Formula, Space group, Case, Theory, Remark, ΔE_B(Cd 3d) relative to the perfect crystal [eV], Initial-state term of ΔE_B(Cd 3d) (defective minus perfect crystal) [eV], Final-state term of the Cd 3d CLS (referenced to the defect-free bulk) [eV]
zinc blende cadmium telluride, #216, "Os_{Cd}, charge +2, atom: Cd with 4 Te at 2.81 to 2.98 Å, 4.6 Å from the defect", r2SCAN ΔSCF, "such values missed their lab check, which had only other elements", 0.49, 0.55, -0.06